Calculated properties

CaCdB2O5 (Pc, No. 7), pair: Ca Cd; a learned potential; MLIP energy of the most stable alternative ordering relative to the crystal (smallest cells, or any cell if clearly below the crystal, relaxed with the MLIP but not DFT): 8 meV atom⁻¹